First-principles data

Task: estimate the PET-OMAD-S+D3(BJ) (machine-learned potential) result for α-lead(IV) oxide in Pbcn (+1% uniaxial strain along [100], other dimensions held).
Answer: lowest optical phonon at the zone centre (negative if imaginary) 72.48 cm⁻¹

Q: What does vdW-DF2 give for HI2K in R-3m (remark: doubtful: it relaxed to a cell whose proportions differ from the given one's by over 8%; without LO-TO splitting)?
A: The highest zone-center phonon is 680 cm⁻¹.

Task: estimate the GFN1-xTB (tight binding) result for Ga3AlAs4 in Cm.
Answer: lowest optical phonon at the zone centre (negative if imaginary) 37.96 cm⁻¹

Task: estimate the r2SCAN meta-GGA result for Pt3Rh in P-6m2 (remark: doubtful).
Answer: phonon-limited resistivity at 300 K 24 μΩ cm

Q: What does DFT (PBEsol) give for lanthanum yttrium oxide in Imma?
A: The elastic Debye temperature is 418.0 K.

Task: estimate the PBEsol+D3(BJ)+U result for As2Ca3PRbZn in Pmm2.
Answer: calculated band gap 0.3 eV

Q: What does DFT (PBEsol) give for RbBeCl3 in Cmc21?
A: The lowest optical phonon at the zone centre (negative if imaginary) is 33.42 cm⁻¹, the mean electronic relative permittivity is 2.557 and the long-wavelength refractive index (mean over directions) is 1.599.

Q: What does DFT-LDA give for Ag2AlGaSe6Zn2 in P1 (remark: doubtful: the gap is so narrow that the bands may be crossed or inverted)?
A: The calculated band gap is 0.1 eV.

Q: What does PBEsol on HSE06 bands with spin–orbit coupling give for B3N2P in I-4m2 (at 9 GPa)?
A: The electron mobility at 300 K (mean over directions) is 574.1 cm²/(V s), the electron mobility at 300 K (in the basal plane) is 533.6 cm²/(V s), the electron mobility at 300 K (along c) is 655.0 cm²/(V s), the hole mobility at 300 K (mean over directions) is 187.0 cm²/(V s), the hole mobility at 300 K (in the basal plane) is 235.5 cm²/(V s) and the hole mobility at 300 K (along c) is 90.03 cm²/(V s).

Q: What does B3PW91 give for Bi2HfO6Pb in R3?
A: The calculated band gap is 3.8 eV.

Q: What does DFT-LDA give for GaLa3O in Pm-3m?
A: The Poisson's ratio (Hill average) is 0.289, the longitudinal speed of sound in a polycrystal is 4.333 km/s, the transverse speed of sound in a polycrystal is 2.361 km/s and the elastic Debye temperature is 273.9 K.

Q: What does r2SCAN meta-GGA give for AlNbRhRu in I-4m2?
A: The density is 9.125 g/cm³, the mean distance to the nearest neighbour is 2.684 Å, the lattice constant a is 4.196 Å, the lattice constant c is 6.693 Å and the mean distance from the Rh site to its 12 nearest neighbours is 2.778 Å.

Q: What does PET-OMat-S (machine-learned potential) give for B2NP in P-4m2 (+1.2% biaxial strain in the (110) plane)?
A: The energy relative to the unstrained cell is 3.872 meV/atom and the mean in-plane stress, positive in tension is 5.950 GPa.

Task: estimate the SevenNet-0 (machine-learned potential) result for VWIr2 in Cmmm.
Answer: shear modulus (Hill average) 70.53 GPa, Young's modulus (Hill average) 196.4 GPa, Poisson's ratio (Hill average) 0.393, longitudinal speed of sound in a polycrystal 4.778 km/s, transverse speed of sound in a polycrystal 2.010 km/s and elastic Debye temperature 276.1 K

Q: What does MACE-MPA-0 (machine-learned potential) give for Pb2CdS3 in Immm?
A: The volume is 25 Å³ per atom.

Q: What does DFT (PBEsol) give for AgCa2IO6 in R3?
A: The lattice constant a is 5.724 Å, the lattice constant c is 15.23 Å, the density is 4.739 g/cm³, the mean distance to the nearest neighbour is 2.016 Å, the shortest distance from Ag to its first shell of neighbours is 2.206 Å and the longest distance from Ag to its first shell of neighbours is 2.206 Å.